tetragonal Zr2As3Se in P4mm, no. 99 by r2SCAN+rVV10 => total magnetic moment per atom 0.00 μ_B/atom
hexagonal La2Pd2GeAs in P-6m2, no. 187 by r2SCAN => total magnetic moment per atom 0.00 μ_B/atom
rhombohedral SrInON in R3m, no. 160 by r2SCAN => total magnetic moment per atom 0.00 μ_B/atom
Pb3O2(CO3) in P21/m by r2SCAN+rVV10 => total magnetic moment per atom 0.00 μ_B/atom
orthorhombic K2LuF5 in Cmcm, no. 63 by r2SCAN+rVV10 => total magnetic moment per atom 0.00 μ_B/atom
monoclinic LiHgSbS3 in Cc, no. 9 by r2SCAN+rVV10 => total magnetic moment per atom 0.00 μ_B/atom
orthorhombic K2Mg3SiAs4 in C222, no. 21 by r2SCAN+rVV10 => total magnetic moment per atom 0.00 μ_B/atom
orthorhombic PbSO4 in Cmcm, no. 63 by r2SCAN => total magnetic moment per atom 0.00 μ_B/atom
Ba2Rh3Pt in R-3m by r2SCAN+rVV10 (remark: the magnetic order is undecided) => total magnetic moment per atom 0.09 μ_B/atom
trigonal SrLa4Ti4O15 in P-3c1, no. 165 by r2SCAN => total magnetic moment per atom 0.00 μ_B/atom
rhombohedral BaCuF in R-3m, no. 166 by r2SCAN => total magnetic moment per atom 0.00 μ_B/atom
Sr3CaSn16 in Imm2 by r2SCAN => total magnetic moment per atom 0.00 μ_B/atom